Calculated properties

DFT (PBEsol) gives cubic zinc dioxide (+1% biaxial strain in the (110) plane, other dimensions held) (remark: without LO-TO splitting) a highest optical phonon frequency at Γ of 859 cm-1.
DFT (r2SCAN) gives L12 trinickel silicide (+2% uniaxial strain along [110]) (remark: without LO-TO splitting) a highest optical phonon frequency at Γ of 335 cm-1.
DFT (r2SCAN) gives NbRuSi (P$\bar{6}$m2) (remark: without LO-TO splitting) a highest optical phonon frequency at Γ of 365 cm-1.
AM05 gives ZnHfN$_2$ (I4$_1$/amd) (remark: without LO-TO splitting) a highest optical phonon frequency at Γ of 573 cm-1.
DFT (PBEsol) predicts that Ba3Sr3As4P2 (P-62m) (remark: without LO-TO splitting) has a highest optical phonon frequency at Γ of 366 cm-1.
SevenNet-0 (machine-learned potential) gives NaCaCO$_3$F (P$\bar{6}$m2) (remark: without LO-TO splitting) a highest optical phonon frequency at Γ of 1400 cm-1.
hybrid DFT (HSE06) gives BaZn$_3$In (I4mm) (remark: without LO-TO splitting) a highest optical phonon frequency at Γ of 149 cm-1.
DFT (r2SCAN) predicts that Ga$_5$N$_4$Sb (R3m) (remark: without LO-TO splitting) has a highest optical phonon frequency at Γ of 715 cm-1.
DFT (PBEsol) predicts that Ga2B2N3Sb (R3m) (remark: without LO-TO splitting) has a highest optical phonon frequency at Γ of 1076 cm-1.
r²SCAN+D3(BJ) gives LaSc$_2$F$_3$At$_6$ (Cm) (remark: without LO-TO splitting) a highest optical phonon frequency at Γ of 291 cm-1.
r²SCAN+D3(BJ) predicts that TiPtS$_3$Se (P3m1) (remark: without LO-TO splitting) has a highest optical phonon frequency at Γ of 362 cm-1.
DFT (r2SCAN) gives Li$_2$AgAsS$_4$ (I$\bar{4}$2m) (remark: without LO-TO splitting) a highest optical phonon frequency at Γ of 397 cm-1.
DFT (r2SCAN) predicts that ZrFe$_2$Ga (Fm$\bar{3}$m) (on the lattice of TiFe2Ga) (remark: doubtful: a control may not isolate what it is meant to, or may not be quite as described; without LO-TO splitting) has a highest optical phonon frequency at Γ of 301 cm-1.
DFT (PBEsol) predicts that AuIrSe$_2$ (R$\bar{3}$m) (remark: without LO-TO splitting) has a highest optical phonon frequency at Γ of 280 cm-1.
DFT (r2SCAN) predicts that TiPt$_8$ (I4/mmm) (remark: without LO-TO splitting) has a highest optical phonon frequency at Γ of 217 cm-1.
hybrid DFT (HSE06) gives Nb$_3$Ru$_4$Cu (I4/mmm) (remark: without LO-TO splitting) a highest optical phonon frequency at Γ of 288 cm-1.
DFT (PBEsol) predicts that Bi$_2$Te$_2$O$_7$ (C2/m) (+2% uniaxial strain along [100], other dimensions held) (remark: without LO-TO splitting) has a highest optical phonon frequency at Γ of 675 cm-1.
PET-MAD-S 1.6 (machine-learned potential) gives ordered Ir$_3$Si$_{0.5}$Ge$_{0.5}$ (I$\bar{4}$2m) (remark: without LO-TO splitting) a highest optical phonon frequency at Γ of 385 cm-1.
MACE-MPA-0 (machine-learned potential) gives MoRh2Al (I4/mmm) (remark: without LO-TO splitting) a highest optical phonon frequency at Γ of 240 cm-1.
DFT (PBEsol) predicts that Be$_2$PN$_3$ (Cmc2$_1$) (+1.5% uniaxial strain along [001]) (remark: without LO-TO splitting) has a highest optical phonon frequency at Γ of 1006 cm-1.
PET-OMat-S (machine-learned potential) gives AuSn$_2$ (R$\bar{3}$m) (remark: doubtful: this method may have relaxed the cell to another structure than the given one; without LO-TO splitting) a highest optical phonon frequency at Γ of 94 cm-1.
DFT (r2SCAN) gives K2V2Br5Cl (Amm2) (remark: not the ground state; without LO-TO splitting) a highest optical phonon frequency at Γ of 298 cm-1.
DFT (PBEsol) predicts that InAl$_3$N$_2$As$_2$ (P3m1) (at 5 GPa) (remark: without LO-TO splitting) has a highest optical phonon frequency at Γ of 698 cm-1.
DFT (r2SCAN) predicts that Mg$_2$PbSiSb$_4$ (I$\bar{4}$) (remark: without LO-TO splitting) has a highest optical phonon frequency at Γ of 327 cm-1.